r2SCAN+U predicts that CoCuO₄Pd in No. 74 (at 300 K) has a lattice thermal conductivity of 19 W/(m K), an isotopically pure lattice thermal conductivity of 20 W/(m K), a lattice thermal conductivity in 100 nm grains of 9.7 W/(m K), a lattice thermal diffusivity of 6.5 mm²/s, an isochoric heat capacity of 2.99 MJ/(m³ K) and a heat capacity weighted anharmonic linewidth percent of frequency of 0.92.

r2SCAN meta-GGA predicts that Y3SbO3 in C2/m (at 300 K) has a lattice thermal conductivity of 2.3 W/(m K), an isotopically pure lattice thermal conductivity of 2.4 W/(m K), a lattice thermal conductivity in 100 nm grains of 1.8 W/(m K), a lattice thermal diffusivity of 1.2 mm²/s, an isochoric heat capacity of 1.93 MJ/(m³ K) and a heat capacity weighted anharmonic linewidth percent of frequency of 4.2.